{"formula": "LuSbI6", "sg": "C2, No. 5", "xc": "r²SCAN", "r2SCAN gap without the coupling [eV]": 2.63}
{"formula": "C14H15NO2S", "sg": "P-1", "xc": "HSE", "computed band gap [eV]": 5.1}
{"formula": "CaRhF6", "sg": "P312", "xc": "r²SCAN", "electrons per atom (filled shells, Rh 4d)": 6.6, "band centre from the valence band top (filled shells, Rh 4d) [eV]": -3.30, "electrons per atom (filled shells, F 2p)": 5.6, "band centre from the valence band top (filled shells, F 2p) [eV]": -3.65}
{"formula": "MnCa2N3", "sg": "C2/c, No. 15", "xc": "r²SCAN", "distance to the next valence band of its spin [eV]": 0.00}